Calculated properties

HSE06 run on β-gallium oxide in C2/m, C interstitial, spin magnetic moments of 0 and 1 μB in charge states +4 and +3, respectively (remark: one charge is never the lowest (negative U); from an extrapolated curve; such values missed their lab check) finished: lattice relaxation energy in charge state +3, starting from the relaxed structure of charge state +4 = 2.10 eV, Huang–Rhys S of the final charge state +3 after a vertical transition at the geometry of charge state +4 = 42
HSE06 on r2SCAN geometries run on gallium arsenide (GaAs) in P6_3mc, IDB* configuration of the (10-10) inversion domain boundary, periodic images 31 Å apart (remark: not checked against measurements) finished: calculated energy gap Eg of the pristine crystal (no fault) = 1.351 eV
optB88-vdW//r2SCAN+rVV10 run on clean ruthenium (0001) surface, reaction [C5H14NSi]* + HfCp(NMe2)3 → NMe2* + [C5H14NSi]Hf(C5H5)(NMe2)2* (HfCp(NMe2)3 = (cyclopentadienyl)tris(dimethylamido)hafnium) at a full inhibitor layer of (dimethylamino)trimethylsilane (bound by SiMe3(NMe2) → SiC5H14N* + ½ H2; 1.9 per nm²), 1.57 nm² of surface per supercell (remark: not checked against measurements; from a constrained structure, not a true saddle) finished: transition-state energy relative to the separated reactants = 2.25 eV, transition-state energy relative to the adsorbed state = 2.80 eV
HSE06 run on amorphous HfO2 on amorphous InGaZnO4, O atom (bonded to 1 Zn at 2.01 Å, 1 In at 2.06 Å and 2 Hf at 2.23 to 2.58 Å; 0.5 Å into the amorphous InGaZnO4 from the interface) in a stack (remark: one small model of the interface) finished: ground-state intrinsic atomic orbital charge q_IAO of O = -1.01 e
PBEsol + harmonic transition-state theory on rescaled r2SCAN geometries and vibrations run on tantalum nitride (TaN) in P-62m, O hopping between interstitial positions, kick-out path with O replacing lattice N, fastest axis [001] (remark: not checked against measurements; a lower path may have been missed) finished: log10 diffusivity (m²/s, T = 100 °C) = -69.5, log10 diffusivity (m²/s, T = 400 °C) = -40.9, log10 diffusivity (m²/s, T = 800 °C) = -27.6, Arrhenius activation energy Ea of diffusion at 400 °C = 4.77 eV, log₁₀ of the diffusivity prefactor in m²/s at 400 °C = -5.2
PBEsol (partly with r2SCAN force constants) + T-matrix and Boltzmann transport run on magnesium oxide (MgO), Ag at the Mg position, -1 charge state, excluding phonon scattering by free carriers (remark: the same calculation in r2SCAN missed its lab check on dopants that give free carriers; the defect's scattering is probably a little low) finished: kL (300 K, defect conc. 1e17 cm⁻³) = 54.2 W/mK, kL (300 K, defect conc. 1e18 cm⁻³) = 53.9 W/mK, phonon thermal conductivity at 300 K and a defect density of 1 × 10¹⁹ cm⁻³ = 51.5 W/mK, phononic thermal conductivity at 300 K with 1 × 10²⁰ defects per cubic centimeter = 40.0 W/mK, lattice thermal conductivity at 300 K for a defect concentration of 1 × 10²¹ cm⁻³ = 17.4 W/mK
detailed balance with unit sticking on optB88-vdW//rev-vdW-DF2 run on MoF6 adsorbed on Si-terminated Mo3Si(110) (remark: the same calculation in rev-vdW-DF2 missed its lab check on binding energies) finished: log₁₀ of the desorption rate coefficient in s⁻¹ at 200 °C = -7.8, log₁₀ of the desorption rate coefficient in s⁻¹ at 300 °C = -3.8, log₁₀ of the desorption rate coefficient in s⁻¹ at 400 °C = -1.0
HSE06 ΔSCF on r2SCAN+rVV10 geometries run on SiO2 (amorphous, 4.1 surface F per nm²), C atom (bonded to H, N and C; one of 2 alike) of intact adsorbed pyridine, adsorbed at a surface density of 0.69 × 10¹⁴ per cm² (remark: not checked against measurements; one small patch, and a learned potential made the glass; the surface is metastable, as it has a lower form) finished: core-level C 1s binding-energy shift (relative to C bonded to H, N and C in gaseous pyridine) = 0.92 eV
r2SCAN with HSE06 band edges run on YAG (YAG) in Ia-3d, C at the Al position, Wyckoff 24d, CN = 4 (O), d_avg = 1.77 Å (remark: such peaks were too low in GaN; this method missed its lab check on levels) finished: PL band maximum ħω_max for radiative capture of a VBM hole in charge state -1 = 2.02 eV
r²SCAN run on a-Ga-Zn-O (cation ratio Ga:Zn = 5:1), O atom (bonded to 3 Ga at 1.85 to 1.99 Å) (the higher in coupling of 2 such), quenched sample no. 1, free of defects (remark: such values missed their lab check; a learned potential made the glass) finished: C_Q (e²qQ/h) of ¹⁷O = 5.85 MHz, η (EFG) = 0.52
PBEsol run on perovskite SrSnO3, (001) film at +3% biaxial strain, space group Pnma (remark: not checked against measurements) finished: deformation energy vs. the unstressed lattice = 95.3 meV per formula unit, mean in-plane stress (positive for tension) = 7.6 GPa
r2SCAN-D4//ωB97X-D3(BJ) run on gas-phase protolysis IrCp(CO)2 + N2H4 → Ir(NH2NH)(CO)2 + CpH (remark: the same calculation in ωB97M-V missed its lab check on activation energies) finished: singlet TS enthalpy relative to isolated reactants (T = 298 K) = 76.0 kJ mol⁻¹